Simulation summary

formula  symmetry  system  method  remark  result  experiment
Os4Si3Ge  R3  on the lattice of V4Si3Ge  MS-PBEl  -  calculated lowest direct band-gap energy E_dir 0.537 eV  -
calcium magnesium telluride Ca2MgTe3  No. 164  -  PBEsol+D3(BJ)  -  calculated lowest direct band-gap energy E_dir 2.616 eV  -
TiAgGa2 intermetallic  No. 123  -  hybrid DFT (HSE06)  -  calculated bandgap energy 0.00 eV  -
indium phosphide (InP)  -  shear strain of +1.2% between the [110] and [001] directions  DFT (LDA)  -  strain energy 0.506 meV atom⁻¹; shear stress 0.542 GPa  -
scandium palladium aluminum silicide Sc3PdAl3Si2  No. 189  -  DFT-PBEsol  -  softest optical mode frequency at q = 0 (negative if unstable) 142.0 cm-1; phonon-limited basal-plane resistivity at 300 K 33.16 μΩ-cm; phonon-limited resistivity along the c axis at 300 K 56.96 μΩ-cm; electron-phonon coupling constant λ 0.357; electron MFP at 300 K 6.178 nm  -
rutile GeO2  P42/mnm  -  hybrid DFT (HSE06)  -  calculated lowest direct band-gap energy E_dir 3.737 eV  band gap = 4.68 eV (rutile)
lead sesquioxide (Pb2O3)  No. 14  pressure: 16 GPa  DFT-PBEsol  doubtful  mean clamped-ion dielectric constant 8.011; isotropically averaged refractive index n(λ → ∞) 2.830  -
BeHgS2  Cm  +1.5% biaxial strain in the (001) plane, other dimensions held  M06-2X  -  calculated lowest direct band-gap energy E_dir 4.521 eV  -
cesium magnesium hydride Cs2MgH4  No. 139  -  DFT-PBEsol  without LO-TO splitting  highest phonon wavenumber at q = 0 (without LO–TO splitting) 1028 cm-1  -
CdHgZn2S4  R3m  -4.5% uniaxial strain along [11-20]  DFT-PBEsol  without LO-TO splitting  highest phonon wavenumber at q = 0 (without LO–TO splitting) 336 cm-1  -
Re3S5Se  No. 156  -  r2SCAN+D3(BJ)  -  density of states within about 0.2 eV of the Fermi energy 0.917 states/eV per atom  -
CrB-type GeY  No. 63  -  MS-B86bl  -  cell volume per atom 22.7 Å³ per atom  -
AsBi2Mg4O12P  No. 38  pressure: 6 GPa  PET-OMAD-S (machine-learned potential)  -  cell volume per atom 12.0 Å³ per atom  -
As2GePb  No. 122  -  hybrid DFT (HSE06)  -  cell volume per atom 26.4 Å³ per atom  -
TiIn intermetallic  No. 123  lattice fixed to that of MnIn  hybrid DFT (HSE06)  -  softest optical mode frequency at q = 0 (negative if unstable) 157.4 cm-1  -
HfTiTe6  Pm  -  r2SCAN+D3(BJ)-ATM  -  formation energy per atom -0.66 eV/atom  -
GaB4As3PSb  P1  -0.8% uniaxial strain along [100]  DFT-PBEsol  -  strain energy 0.575 meV atom⁻¹; σ_uniaxial (tensile > 0) -1.486 GPa  -
Nb2Ti3Ir  R-3m  -  DFT-PBEsol  -  cell volume per atom 16.4 Å³ per atom  -
CsZnCdBO3Cl2  R3  -  MS1  -  cell volume per atom 25.5 Å³ per atom  -
lithium iridium bismuth oxide LiIrBi2O6  No. 146  -  DFT (LDA)  -  formation energy per atom -1.51 eV/atom  -
strontium palladium copper nitride Sr2PdCuN  No. 123  -  DFT-PBEsol  -  unit-cell edge length a 5.243 angstrom; cell length c 3.658 angstrom; crystallographic density D_x 5.933 g/cm^3; ⟨d_NN⟩ 2.419 angstrom  -
Al6As3PSb2  No. 115  -  DFT-PBEsol  -  bulk modulus 67 GPa  -
CdClF2Tl  No. 99  -  mTASK  -  calculated bandgap energy 4.52 eV  -
HfMnRu2  P4/mmm  -  hybrid DFT (HSE06)  -  calculated bandgap energy 0.00 eV  -
LiHfPtGa intermetallic  No. 216  -  PBEsol on HSE06 bands + SOC  -  direction-averaged μ_e at 300 K 21.38 cm² V⁻¹ s⁻¹; p-type carrier mobility at 300 K (orientational average) 70.17 cm² V⁻¹ s⁻¹  -
cesium copper antimonide Cs5CuSb2  No. 166  -  r2SCAN+D3(BJ)-ATM  -  cell volume per atom 43.7 Å³ per atom  -
silver copper oxide AgCu3O2  No. 3  -  hybrid DFT (HSE06)  -  calculated lowest direct band-gap energy E_dir 1.713 eV  -
Ta2Si3C5  P3m1  -2.25% uniaxial strain along [0001]  DFT (r2SCAN)  -  unit-cell edge length a 3.200 angstrom; cell length c 13.24 angstrom; crystallographic density D_x 7.161 g/cm^3; ⟨d_NN⟩ 1.924 angstrom; shortest center-to-vertex distance in the Si coordination polyhedron 1.871 angstrom; distance from silicon to the furthest atom in its first coordination sphere 1.943 angstrom  -
AsB6P2Sb3  No. 156  biaxial ε_∥ = -2.4%, (10-10) plane  DFT (LDA)  -  calculated bandgap energy 0.00 eV  -
TiAuZn2 intermetallic  No. 123  -  MS-PBEl  -  formation energy per atom -0.29 eV/atom  -
Ga3Al2N2P3  I-4m2  -  DFT (r2SCAN)  -  direction-averaged hole mass m_h (harmonic mean) 0.277 mₑ  -
barium magnesium oxide BaMgO2  No. 129  -  DFT (r2SCAN)  -  total (electronic + ionic) dielectric constant 19.3  -